Computed values

Formula; System; Method; Remark; Result
an adlayer of SiCl on Si-terminated tetragonal MoSi2(112); 1.24 nm² cell; rev-vdW-DF2; "not checked against measurements; the surface itself rearranges"; "ΔEf per adsorbate at θ = 3.2 nm⁻² (ref. SiH4(g), HCl(g), H2(g)) -1.35 eV; ΔEf per adsorbate at θ = 8.1 nm⁻² (ref. SiH4(g), HCl(g), H2(g)) -1.19 eV"
SiN:H (amorphous, H content 20 at.%, model Si44N62H26); one CH4 molecule, closest guest–host pair H···N at 1.86 Å, in one cell's bottleneck, bounded by a ring of 6 Si plus 6 N and centred 0.89 Å from the nearest atom of the glass without the guest; r²SCAN+rVV10; "not checked against measurements; the glass is a bond-switching model"; "Ea for permeation (highest transition state on the easiest route through the glass vs. the free gas) 4.53 eV; diffusion barrier (highest point on the lowest-barrier path through the glass, relative to the lowest-energy site) 4.97 eV; ZPE-corrected minus uncorrected permeation barrier 0.15 eV"
amorphous In-Ga-Zn-O (In:Ga:Zn = 5:1:3); "In atom (bonded to 5 O; to 6 O without the defect; 2.56 Å from the defect) at an O vacancy holding two H (charge +2; as one H on metal and a hydroxyl; the missing O was bonded to 3 In and 1 Zn; nearest metals In at 2.1 Å, In at 2.1 Å, In at 2.6 Å, Zn at 2.7 Å and In at 3.6 Å)"; r²SCAN; "not checked against measurements; a learned potential made the glass; includes a lasting rearrangement of the glass; without the cell's charged background, about 0.2 eV higher per unit of positive charge; with the core hole its sign may differ"; "initial-state contribution to the In 1s binding energy shift from the average over In atoms in the defect-free film 0.04 eV; initial-state In 1s core-level shift (CLS) from the same atom's binding energy in the pristine structure 0.44 eV"
InGaZnO4 with an amorphous structure; "In atom (bonded to 6 O; 3.85 Å from the defect) at an O vacancy (charge +2; the missing O was bonded to 3 In and 1 Zn; nearest metals In at 2.2 Å, Zn at 2.3 Å, In at 2.4 Å, In at 2.6 Å and Ga at 3.1 Å)"; LAK on r²SCAN geometries; "such values missed their lab check, which had only other elements; a learned potential made the glass"; ¹¹⁵In quadrupole coupling C_Q (eQV_zz/h) 299 MHz
amorphous SiO2 surface with an OH density of 4.1 nm⁻²; "etch step (*O)Si(OH)3 + H2O(g) + H2O(g) → *OH + H2O(g) + Si(OH)4(g) (H2O breaking the last Si-O back bond, with a second H2O as the proton's relay; once the site has reacted with 1 H2O), initial Si site coordination: 4 O at 1.61/1.62/1.63/1.64 Å, A_cell = 1.45 nm²"; r²SCAN+rVV10; "one patch of a glass that a learned potential made; one site of one small amorphous model; the surface is metastable, as it has a lower form"; "interatomic Si-O distance in the activated complex (bond made by the reaction) 1.73 angstrom; O-H distance at the transition state (a bond that the reaction forms, shorter of two) 1.16 Å; O-H distance at the transition state (a bond that the reaction forms, longer of two) 1.60 Å; O–H distance at the saddle point, shorter of two bonds broken by the reaction 1.02 angstrom; r‡(O-H), longer of two cleaved bonds 1.23 angstrom; interatomic Si-O distance in the activated complex (bond cleaved by the reaction) 2.03 angstrom"
Ca-substituted polar orthorhombic Hf0.5Zr0.5O2 with Ca on 3.12% of cation sites, having compensating vacancies on 1.56% and uncompensated vacancies on 3.12% of its O sites; at zero stress, single quasirandom Zr16Hf15CaO61 supercell without domain walls, tensor axes: 1 long axis, 3 along P (P = 0 in fluorite); r²SCAN; not checked against measurements; "piezoelectric charge constant d33 -1.4 pm/V; piezoelectric charge constant d31 -2.4 pm/V; piezoelectric charge constant d32 -2.2 pm/V; piezoelectric charge constant d15 -1.1 pm/V; piezoelectric charge constant d24 8.8 pm/V; clamped-film piezoelectric coefficient d33,f along c -2.83 pm/V"
bare W(110); "HfCl4 adsorbed on a full inhibitor layer of hexafluoroacetylacetone (enol) (bound by Hhfac → C5HO2F6* + ½ H2; 2.0 per nm²), 1.48 nm² cell, gas at 10 Pa"; transition-state theory on optB88-vdW//r²SCAN+rVV10; "not checked against measurements; with estimated vibrations"; log10 of the equilibrium fractional coverage by the intact molecule at 250 °C, ignoring reactions -7.9
amorphous In-Ga-O with In:Ga = 3:1; "In atom (neighbours O at 2.13, 2.15, 2.16, 2.16, 2.17 and 2.60 Å; nearest metal Ga at 2.97 Å; 4.24 Å from the defect) at an O vacancy (charge +1; the missing O was bonded to 2 In and 1 Ga; nearest metals Ga at 1.8 Å, In at 2.1 Å, In at 2.7 Å, In at 2.9 Å and In at 3.7 Å)"; r²SCAN; "a learned potential made the glass; this form is never the stable one in HSE06"; "s-orbital spin population in the atom's PAW sphere 0.002 electrons; p-projected spin density integrated over the atomic PAW sphere 0.000 electrons; local d spin magnetization in the PAW sphere 0.001 electrons"
amorphous In-Ga-Zn-O (In:Ga:Zn = 2:1:1); "O atom (neighbours Ga at 1.84 Å (which has 4 O), Zn at 1.94 Å (3 O), In at 2.10 Å (6 O); 2.87 Å from the defect) at interstitial H (charge -1; as H on metal; nearest metals Zn at 1.6 Å, Zn at 1.7 Å, In at 2.6 Å, Ga at 2.9 Å and Zn at 3.2 Å)"; r²SCAN; "not checked against measurements; a learned potential made the glass; usually not the lowest form at this charge; includes a lasting rearrangement of the glass; without the cell's charged background, about 0.2 eV higher per unit of positive charge; with the core hole its sign may differ"; "initial-state contribution to the O 1s binding energy shift from the average over O atoms in the defect-free film -0.41 eV; initial-state O 1s core-level shift (CLS) from the same atom's binding energy in the pristine structure -0.55 eV"
C15 HfMo2; -; PBEsol; not checked against measurements; "G/A (ballistic) across (001) 0.646 ×10¹⁵ S/m²; G/A (ballistic) across (110) 0.653 ×10¹⁵ S/m²; G/A (ballistic) across (111) 0.635 ×10¹⁵ S/m²; ⟨G/A⟩ in the ballistic limit, averaged over all plane normals 0.650 ×10¹⁵ S/m²"
the gas-phase reaction ZrCl(NH2)3 → Zr(NH2)3 + Cl; -; a collision-limit estimate on PBE0-D3(BJ); not checked against measurements; "log10(k∞,max/s⁻¹) at 200 °C -38.8; log10(k∞,max/s⁻¹) at 300 °C -29.2; log10(k∞,max/s⁻¹) at 400 °C -22.4"
Co(MeCp)2 adsorbed on bare Cu(111); undissociated, 1.14 molecules/nm²; r²SCAN+rVV10; -; "smallest interatomic distance between non-bonded adsorbate H and surface Cu atoms 2.54 angstrom; largest Δd(Co-C) on adsorption -0.069 angstrom; largest-magnitude change in C-C bond length on adsorption (signed) 0.015 angstrom"